Simulation summary

Within r2SCAN+rVV10, the reaction AcOH → C2H3O2* + H* (AcOH = acetic acid) on AlN(0001) with 3/4 ML NH2 and 1/4 ML NH3 on the top-layer Al atoms (1.00 nm² periodic slab model) (remark: the polar slab has an unscreened field) is found to have a Bader net atomic charge of the reacting N at the saddle point of -1.53 e, a Bader net atomic charge of the reacting O at the saddle point of -1.25 e and a Bader net atomic charge of the reacting H at the saddle point of 0.59 e.

Within r2SCAN+rVV10, the reaction Ru(tmm)(CO)3 → Ru(tmm)(CO)2* + CO (Ru(tmm)(CO)3 = tricarbonyl(trimethylenemethane)ruthenium) at a full inhibitor layer of trichloro(propyl)silane (bound by Si(nPr)Cl3 + H* → SiC3H7Cl2* + HCl; 2.6 per nm²), less one molecule per cell, on amorphous Si3N4 with 4.3 NH2 and 4.3 NH per nm² (1.16 nm² cell) (remark: an unconfirmed saddle; one patch of a glass that a learned potential made; the slab has a lower form) is found to have a Bader net atomic charge of the reacting N at the saddle point of -1.57 e, a Bader net atomic charge of the reacting Ru at the saddle point of 0.82 e and a Bader net atomic charge of the reacting C at the saddle point of 1.17 e.

Within r2SCAN+rVV10, the reaction [C6H5N]H* + MoOF4 → [C6H5N]MoOF3* + HF at a full inhibitor layer of aniline (bound by aniline → C6H6N* + ½ H2; 2.6 per nm²) on Mo (110), bare (1.54 nm² periodic slab model) is found to have a Bader net atomic charge of the reacting N at the saddle point of -1.31 e, a Bader net atomic charge of the reacting H at the saddle point of 0.66 e, a Bader net atomic charge of the reacting Mo at the saddle point of 2.55 e and a Bader net atomic charge of the reacting F at the saddle point of -0.77 e.

Within r2SCAN+rVV10, the reaction [C4H12NSi]* + Ru(C6H6)(chd) → [C4H12NSi]Ru(C6H6)* + chd (Ru(C6H6)(chd) = (benzene)(1,3-cyclohexadiene)ruthenium) at a full inhibitor layer of bis(dimethylamino)dimethylsilane (bound by SiMe2(NMe2)2 + H* → SiC4H12N* + C2H7N; 2.1 per nm²), less one molecule per cell, on a-SiO2 (4.1 OH/nm²) (1.45 nm² periodic slab model) (remark: a spectator ligand has slipped on or left its metal; an unconfirmed saddle; one patch of a glass that a learned potential made; the reference layer relaxed to a lower form; the slab has a lower form) is found to have a Bader net atomic charge of the reacting N at the saddle point of -1.42 e and a Bader net atomic charge of the reacting Ru at the saddle point of 0.60 e.

Within r2SCAN+rVV10, the reaction In(CH3)3(g) + NH2* → NH(In(CH3)2)* + CH4(g) (exchange with a surface group; the two bonds swap partners) at a surface In atom on InN(0001) with co-adsorbed H on surrounding sites (three-quarters of the surface atoms H-terminated, an adjacent In among them, A = 1.30 nm² per cell) (remark: the surface rearranged as it relaxed) is found to have a Bader net atomic charge on the reacting N atom, transition state of -1.31 e, a Bader net atomic charge on the reacting H atom, transition state of 0.35 e, a Bader net atomic charge on the reacting In atom, transition state of 1.29 e and a Bader net atomic charge on the reacting C atom, transition state of -0.40 e.

The reaction InCH3(g) + NH2* → NH(InH(CH3))* (insertion in a surface bond) at a surface Ga atom on GaN(0001) with co-adsorbed H on surrounding sites (three-quarters of the surface atoms H-terminated, an adjacent Ga among them, A = 1.05 nm² per cell) was studied in r2SCAN+rVV10 (remark: the surface rearranged as it relaxed), where its Bader net atomic charge on the reacting N atom, transition state equals -1.37 e, its Bader net atomic charge on the reacting H atom, transition state equals -0.11 e and its Bader net atomic charge on the reacting In atom, transition state equals 1.26 e.

Within r2SCAN+rVV10, the reaction [C6H6N]* + W(CO)6 → [C6H6N]W(CO)5* + CO at a full inhibitor layer of aniline (bound by aniline + OH* → C6H6N* + H2O; 4.5 per nm²), less one molecule per cell, on a-Al2O3 (7.2 OH/nm²) (1.11 nm² periodic slab model) (remark: one patch of a glass that a learned potential made; the slab has a lower form) is found to have a Bader net atomic charge of the reacting N at the saddle point of -1.48 e, a Bader net atomic charge of the reacting W at the saddle point of 1.65 e and a Bader net atomic charge of the reacting C at the saddle point of 1.08 e.

Within r2SCAN+rVV10, the reaction [C6H5N]H* + HfCp2Me2 → [C6H5N]Hf(C5H5)2Me* + CH4 (HfCp2Me2 = bis(cyclopentadienyl)dimethylhafnium) at a full inhibitor layer of aniline (bound by aniline → C6H6N* + ½ H2; 2.0 per nm²) on W (110), bare (1.48 nm² periodic slab model) is found to have a Bader net atomic charge of the reacting N at the saddle point of -1.31 e, a Bader net atomic charge of the reacting H at the saddle point of 0.34 e, a Bader net atomic charge of the reacting Hf at the saddle point of 2.20 e and a Bader net atomic charge of the reacting C at the saddle point of -0.38 e.

The reaction [C4H12NSi]* + Ru(tmm)(CO)3 → [C4H12NSi]Ru(tmm)(CO)2* + CO (Ru(tmm)(CO)3 = tricarbonyl(trimethylenemethane)ruthenium) at a full inhibitor layer of bis(dimethylamino)dimethylsilane (bound by SiMe2(NMe2)2 + H* → SiC4H12N* + C2H7N; 1.4 per nm²), less one molecule per cell, on Cu2O(100) slab with 5.6 bridge-bonded OH per nm² (native Cu oxide model) (1.43 nm² periodic slab model) was studied in r2SCAN+rVV10 (remark: an unconfirmed saddle), where its Bader net atomic charge of the reacting N at the saddle point equals -1.44 e, its Bader net atomic charge of the reacting Ru at the saddle point equals 0.87 e and its Bader net atomic charge of the reacting C at the saddle point equals 1.11 e.

Within r2SCAN+rVV10, the reaction [C6H5N]H* + MoCp2H2 → [C6H5N]MoH(C5H5)2* + H2 (MoCp2H2 = bis(cyclopentadienyl)dihydridomolybdenum) at a full inhibitor layer of aniline (bound by aniline → C6H6N* + ½ H2; 4.5 per nm²), less one molecule per cell, on clean (100)-oriented TiN surface (1.78 nm² periodic slab model) (remark: a spectator ligand has slipped on or left its metal; an unconfirmed saddle) is found to have a Bader net atomic charge of the reacting N at the saddle point of -1.29 e and a Bader net atomic charge of the reacting Mo at the saddle point of 1.44 e.